Calculated properties

[r2SCAN+rVV10] NbLiKBr6 in C2/c, monoclinic: volume per atom = 31.3 Å^3/atom
[r2SCAN+rVV10] PdNi3Se8 in C2/m, monoclinic: volume per atom = 19.9 Å^3/atom
[r2SCAN meta-GGA] Al2Ga5 in C2/c, monoclinic: volume per atom = 17.9 Å^3/atom
[r2SCAN meta-GGA] Al4PdMn3 in Pmmm, orthorhombic: volume per atom = 13.9 Å^3/atom